Calculated properties

pristine InP (110) facet, surface In atom (bonded to 3 P, and to C of the adsorbate; level with the adsorbate-free surface's top heavy atom) beside the adsorbed product of the step AlMe3 → AlMe2* + Me*, areal coverage of 0.68 per square nanometer / r2SCAN ΔSCF on r2SCAN+rVV10 geometries (remark: its lab check passed, but had no case like this; the product may have lower forms) / core-level In 3d5/2 binding-energy shift (relative to the substrate's own line): -0.31 eV / initial-state part of the In 3d5/2 shift (relative to the substrate's own line): -0.60 eV / final-state (screening) part of the In 3d5/2 shift (relative to the substrate's own line): 0.29 eV
wurtzite AlN co-doped with 25% Mg and 25% Zr on the cation sublattice, with the dopants restricted to every other basal plane, fully relaxed Al₂₄Mg₁₂Zr₁₂N₄₈ supercell / DFT-LDA (remark: the same calculation in r2SCAN+rVV10 missed its lab check) / optical permittivity perpendicular to c: 5.88 / optical permittivity along c: 6.09
product complex of the gas-phase protolysis Ta((CH3)3CN)(N(CH3)2)3 + N2H4 → Ta((CH3)3CN)(N(CH3)2)2(NH2NH) + HN(CH3)2, spin multiplicity 1 / r2SCAN-D4//ωB97X-D3(BJ) (remark: not checked against measurements) / enthalpy at 298 K relative to the separated reactants: -69.3 kJ/mol
TS for the abstraction IrH(CO)₄ + NH₂ → Ir(CO)₄ + NH₃ in the gas phase, on the doublet surface / ωB97X-D3(BJ) / Ir-H distance (breaking bond): 1.66 Å / Ir-H Mayer bond order (breaking bond): 0.60 / N-H distance (forming bond): 1.74 Å / N-H Mayer bond order (forming bond): 0.13
Ge(111) with each topmost Ge atom capped by a single H, gain peak (mostly the antisymmetric deformation of CH3 bonded to N; the lower in wavenumber of 2 such) in the infrared difference spectrum (after less before, reacting groups only, field normal to the surface, 20 cm-1 line width) of the step Ge-H* + Hf(NMe2)4 → Ge-Hf(NMe2)3* + HNMe2, simulation cell of 1.2 nm² / r2SCAN+rVV10 (remark: not checked against measurements; the product may have lower forms) / infrared intensity gained (per cell, as that of one line of the same height): 11 km/mol
layered hexagonal ZnS alloyed with Ca (16.7% of the cation sublattice), flat layers imposed, zero stress, one Zn₄₀Ca₈S₄₈ special quasirandom structure (SQS) / r2SCAN+rVV10 (remark: not checked against measurements) / lattice constant a: 4.069 Å / lattice constant c: 5.748 Å
inward diffusion of H at the Rh(100) surface, the most weakly bound atom of an adsorbed layer of 15.5 H atoms/nm² (9 per cell), with the others left on the surface, from its most stable site up to 2.15 Å deep to that 2.15 to 4.3 Å deep / RPBE on rescaled rev-vdW-DF2 geometries (remark: not checked against measurements) / overall barrier (without zero-point energy): 0.35 eV
amorphous oxide with a metal composition of In:Ga:Zn = 1:1:2, Zn atom (bonded to 4 O; 3.48 Å from the defect) at an O vacancy holding one H (charge -1; as H on metal; the missing O was bonded to 2 In and 2 Zn; nearest metals Zn at 1.9 Å, In at 2.1 Å, Zn at 2.7 Å, In at 3.0 Å and Ga at 3.2 Å) / r²SCAN (remark: not checked against measurements; a learned potential made the glass; metals trap two of the electrons, and in HSE06 such forms are almost never as stable as charge +1; without the cell's charged background, about 0.2 eV higher per unit of positive charge; with the core hole its sign may differ) / initial-state Zn 1s binding-energy shift (relative to its element's mean in the defect-free film): -0.07 eV / initial-state Zn 1s binding-energy shift (relative to the same atom without the defect): 0.00 eV
intermetallic VAl₃ (I4/mmm), tI8 D0₂₂, shear loading on (001) toward [110], all other stresses relaxed / RPBE / true shear stress (at 1.4% shear strain): 1.35 GPa / true shear stress (at 3.5% shear strain): 3.37 GPa / true shear stress (at 7% shear strain): 6.59 GPa / true shear stress (at 10.5% shear strain): 9.54 GPa / true shear stress (at 14% shear strain): 12.1 GPa / true shear stress (at 17.5% shear strain): 14.2 GPa
bare rutile SnO2(110), ordered monolayer of the thiol C12H10S (R-SH → RS* + H*, R = biphenyl-4-yl, H* on a surface anion), 3.11 molecules per nm², 2 per cell / r2SCAN+rVV10 on rev-vdW-DF2 geometries (remark: not checked against measurements; sensitive to the slab's thickness) / reaction energy per molecule (from the uncoated surface and the gas, negative if favourable): -2.59 eV
C (Fd3̄m), point defect Pt_C, total spin moment of 3 μB in the -1 charge state and 2 μB in the -2 charge state / HSE (remark: such values missed their lab check) / relaxation energy (charge -1, from the geometry of charge -2): 0.20 eV / Huang Rhys factor (charge -1, from the geometry of charge -2): 7.1 / effective phonon energy (charge -1, along the -1/-2 configuration coordinate): 28 meV / relaxation energy (charge -2, from the geometry of charge -1): 0.19 eV / Huang Rhys factor (charge -2, from the geometry of charge -1): 6.8 / effective phonon energy (charge -2, along the -1/-2 configuration coordinate): 29 meV
amorphous In-Ga-O with In:Ga = 2:1, In atom (bonded to 5 O; 3.82 Å from the defect) at an O vacancy holding one H (charge -1; as H on metal; the missing O was bonded to 2 In and 1 Ga; nearest metals In at 1.9 Å, In at 2.0 Å, Ga at 2.8 Å, In at 3.4 Å and In at 3.4 Å) / LAK on r2SCAN geometries (remark: such values missed their lab check, which had only other elements; a learned potential made the glass; it may ionize in a larger cell; metals trap two of the electrons, and in HSE06 such forms are almost never as stable as charge +1; includes a lasting rearrangement of the glass; the sign means little, as η is near 1) / quadrupole coupling C_Q of ¹¹⁵In: -234 MHz
MoO2Br2 adsorbed on Mo(321) precovered with 5.4 Si per nm², 1.11 nm² cell / rev-vdW-DF2 (remark: it may split as it lands) / shortest bond from adsorbate Mo to surface Mo: 2.55 Å / shortest bond from adsorbate Mo to surface Si: 2.90 Å / shortest bond from adsorbate Br to surface Mo: 2.67 Å / shortest bond from adsorbate O to surface Si: 1.68 Å / shortest bond from adsorbate O to surface Mo: 2.18 Å / longest Mo-Br bond length within the adsorbate: 2.67 Å
PF₂* → PF* + F* on Co/Si-terminated CoSi₂(110) / rev-vdW-DF2 / F-P distance in the transition state (breaking bond): 1.80 Å / magnitude of the transition state's imaginary frequency (rigid slab): 108 cm-1 / net Bader charge on the adsorbate in the transition state: -0.39 e / zero-point correction to the forward barrier: -0.05 eV
α-Al₂O₃, C_O-Y_Al pair, charge -1, spin 1/2, about C1 symmetry, nucleus: O with 3 Al at 1.81 to 1.95 Å and 1 Y at 2.12 Å, 4.2 Å from the atom with the most spin / DD-PBE0 on HSE06 geometries / isotropic ¹⁷O hyperfine coupling a: -9.99 MHz / axial ¹⁷O hyperfine coupling b (A∥ = a + 2b): -2.60 MHz / quadrupole coupling eQVzz/h of ¹⁷O: 3.16 MHz / net spin on the atom (in its Voronoi cell): 0.014 electrons
GaN(0001) surface with Cl at three-quarter coverage with respect to the top Ga layer, recoil ejection of Cl from the surface, Cl recoil perpendicular to and away from the surface, site 0.24 Å below the outermost atom, 2 Cl–Ga surface bonds, cell area 1.05 nm², 0 K / RPBE on r2SCAN geometries (remark: not checked against measurements) / frozen-atom removal energy (to take neutral Cl far away with every atom frozen): 3.70 eV
amorphous Ga-Zn-O with Ga:Zn = 2:1, O atom (neighbours Ga at 1.85 Å (which has 4 O), Ga at 1.92 Å (4 O), Zn at 1.95 Å (3 O); 1.98 Å from the defect) at an O vacancy (charge +2; the missing O was bonded to 2 Ga and 1 Zn; nearest metals Ga at 2.3 Å, Zn at 2.3 Å, Ga at 2.4 Å, Ga at 3.1 Å and Ga at 3.4 Å), spectral broadening 1 eV, measured ZnO peak used as the energy calibration standard / r2SCAN with a full core hole (remark: such values missed their lab check; a learned potential made the glass) / onset of the O K-edge absorption (where the cross-section reaches 0.25 Mb): 532.52 eV / centroid of the O K-edge absorption (over 528 to 548 eV): 538.50 eV / peak energy of the O K-edge absorption (1st of 3 peaks): 534.2 eV / peak energy of the O K-edge absorption (2nd of 3 peaks): 536.9 eV / peak energy of the O K-edge absorption (3rd of 3 peaks): 539.4 eV
pristine (0001) facet of hexagonal-phase La₂O₃, Cl atom (bonded to 3 La of the surface) of reacted Si2Cl6 (split into Cl4Si2 (on La and O) and 2 × Cl (on La)), areal coverage of 0.83 per square nanometer / r2SCAN on r2SCAN+rVV10 geometries (remark: other products may be lower; a little less sure, as it converged slowly) / Bader charge of Cl (with the core hole, counting its charge): -0.01 e / adsorbate's gain of Bader electrons with the core hole (which overstates the charge transfer): 0.16
beta-Ga₂O₃ (C2/m), Be_Ga-Hf_Ga pair, defect charge 0, Ga sites with CN = 6 (host Ga–O 1.94–2.08 Å) and CN = 4 (host Ga–O 1.84–1.87 Å) / r²SCAN / Bader charge of Ga (mean over 2 atoms 4.2 Å from the defect's centre): 2.00 e
gas-phase reaction between SiBr₄ and GeH₃ yielding SiBr₃ and GeH₃Br by abstraction / PBE0-D3(BJ)//ωB97X-D3(BJ) (remark: the same calculation in ωB97M-V missed its lab check on activation energies) / activation enthalpy at 298 K (from separated reactants, doublet path): 22.1 kJ/mol
tungsten silicide (WSi₂) (I4/mmm), interstitial fluorine (Fᵢ) diffusion / r2SCAN+rVV10 on rescaled r2SCAN geometries (remark: not checked against measurements) / migration barrier for diffusion in three dimensions (without zero-point energy): 0.63 eV / migration barrier for diffusion in three dimensions (with zero-point energy from r2SCAN): 0.62 eV
V_O–F pair near the SiO₂/Al₀.₂₅Ga₀.₇₅N heterointerface on the polar faces, amorphous SiO₂ on Al₀.₂₅Ga₀.₇₅N(0001) (metal polarity), interface 1, 1.0 Å into the SiO₂ / HSE (remark: one site in one model; shallow levels aren't counted) / stable charge with the Fermi level at the VBM of Al0.25Ga0.75N: 1 e / stable charge with the Fermi level at the CBM of Al0.25Ga0.75N: -1 e
Fd-3m Si with [S_Si] = 1.5×10²¹ cm⁻³ (3.12% of lattice sites), neutral dopants in a periodic supercell, undoped r2SCAN lattice parameters / r²SCAN / mean linear lattice strain if the cell were freed: -0.064 % / linear lattice strain per dopant density: -0.41 Å³
wurtzite AlN with Li on 8.33% of the cation sites and Ta on 8.33% of the cation sites, stress-free, one quasi-random Al40Li4Ta4N48 cell, lowest unconstrained path found for polarization reversal in 48 formula units / r2SCAN+rVV10 (remark: not checked against measurements) / switching barrier: 57.8 meV per formula unit